Simulation summary

aluminium nitride, Re incorporated on the Al sublattice (Re_Al), charge -1, spin 5/2, about C3v symmetry, nucleus: Al with 4 N at 1.89 Å, 5.14 Å from the atom with the most spin / HSE06 (remark: the isotropic part lacks core polarization) / isotropic ²⁷Al hyperfine coupling a: 2.53 MHz / axial ²⁷Al hyperfine coupling b (A∥ = a + 2b): 0.28 MHz